DFT results

PBE run on ordered In0.75Ga0.25P0.25As0.5Sb0.25 (#6) (remark: doubtful: it includes the strain energy of another functional's geometry) finished: mixing enthalpy with respect to Pmm2 In4PAs2Sb and Pmm2 Ga4PAs2Sb = 8.981 meV atom⁻¹
r2SCAN run on ordered In0.5Ga0.5P0.25As0.5Sb0.25 (#25) (remark: doubtful: it includes the strain energy of another functional's geometry) finished: mixing enthalpy with respect to Pmm2 In4PAs2Sb and Pmm2 Ga4PAs2Sb = 27.18 meV atom⁻¹